Calculated properties

I41/a AgTcO4(001) on F-43m BN(100)
functional: r2SCAN+rVV10 with HSE06 band edges
hole barrier from AgTcO4 into BN: -0.59 eV
electron barrier from BN into AgTcO4: -3.87 eV

AlAs(110) covered by TaSi2
functional: r2SCAN with HSE06 band edges
remark: this method failed a lab check: a barrier's change between two contacts on one III–V crystal; this method failed a lab check: a barrier's change between two nitrides or other such compounds on Si or Ge
Schottky barrier height for electrons: 0.90 eV
Schottky barrier height for holes: 1.10 eV

ZrTe(10-10) deposited on Fe4N(100)
functional: r2SCAN+rVV10
d_min (film–substrate): 2.65 angstrom
contact potential difference V_CPD: 0.40 eV

Zr3AlN(010)/Sr2Nb2O7(010) contact
functional: r2SCAN+rVV10 with HSE06 band edges
remark: this method failed a lab check: a barrier's change between two metals on one substrate
Schottky barrier height for electrons: -0.08 eV
Schottky barrier height for holes: 4.13 eV

I4/mmm Ba4Sb2O(001) on F-43m GaSb(100)
functional: r2SCAN+rVV10
W_sep: 0.76 J/m^2
d_min (film–substrate): 2.65 angstrom
dipole-induced potential shift at the interface: -1.34 eV

PbS(111) deposited on NdCuS2(001)
functional: r2SCAN+rVV10
W_sep: 0.50 J/m^2
d_min (film–substrate): 2.76 angstrom
dipole-induced potential shift at the interface: -0.61 eV

Mn3Hf on amorphous ZrO2
functional: r2SCAN meta-GGA
remark: a learned potential made the glass
vacuum work function of the electrode cleaved from the insulator: 3.752 eV
unrelaxed work of separation: 3.538 J/m^2

AlInN2(100) [wurtzite (11-20)]/SiGe(110) heterojunction
functional: r2SCAN+rVV10 with HSE06 band edges
hole barrier from AlInN2 into SiGe: -1.62 eV
electron barrier from SiGe into AlInN2: -0.12 eV

Ge(110) covered by NiGe
functional: r2SCAN meta-GGA
interface energy: 1.05 J/m^2

PdCoO2(01-12) deposited on ScF3(110)
functional: r2SCAN+rVV10
d_min (film–substrate): 1.87 angstrom
dipole-induced potential shift at the interface: -2.08 eV

a-Y0.7P0.3O1.8/WSe2 monolayer stack
functional: dielectric-dependent PBE0
remark: a learned potential made the glass; this method failed its lab check
computed energy gap of the insulator: 7.060 eV

B_Si substitutional impurity at the NiSi2(111)∥Si(111) interface, type-A orientation, at a coverage of 1.95 × 10¹⁴ atoms cm⁻²
functional: r2SCAN meta-GGA
remark: a lone dopant may differ; an idealized interface; this method failed its lab check
dopant segregation energy (interface minus Si bulk): -0.25 eV
E_seg (relative to bulk NiSi2): -0.69 eV
site energy inside NiSi2 with respect to that inside Si: 0.45 eV

P42/mmc PtS(101) on P21/m HfS3(001)
functional: r2SCAN+rVV10 with HSE06 band edges
hole barrier from PtS into HfS3: 1.41 eV
electron barrier from HfS3 into PtS: 1.04 eV

N in place of Si at the interface of C49-TiSi2(010) on Si(001), 1.69×10¹⁴ per cm²
functional: HSE06 hybrid DFT
remark: another sort of site lies lower; the contact is strongly strained; an idealized interface; the same calculation in r2SCAN failed its lab check
energy on the substitutional site in the interior of Si relative to the main interface site: 2.49 eV
E_rel (substitutional, Si atomic layer 3, main interface site = 0): 1.91 eV
ΔE (main interface site → interfacial interstitial site): -0.37 eV
energy difference between the substitutional Si site in the first atomic layer of C49-TiSi2 and the main interface site (former minus latter): 0.00 eV
ΔE(X_Si, bulk C49-TiSi2), referenced to the main interface site: 2.64 eV

Pd(111)/WO3(001) (monoclinic tungsten trioxide type) stack
functional: r2SCAN+rVV10 with HSE06 band edges
Schottky barrier height for electrons: 0.35 eV

Fddd Ag2SO4(001) on R-3m YOF(0001)
functional: r2SCAN+rVV10 with HSE06 band edges
hole barrier from Ag2SO4 into YOF: 0.77 eV
electron barrier from YOF into Ag2SO4: -2.72 eV